We ran r2SCAN meta-GGA on intergranular tantalum diffusion along the Σ3(111)[1-10] symmetrical tilt boundary in fcc copper (remark: this method missed its lab check) and found that its substitutional Ta energy relative to the most stable Ta site there is 0.00 eV and its energy difference between the substitutional Ta–vacancy pair on Cu sites and the most stable state of Ta there is 1.07 eV.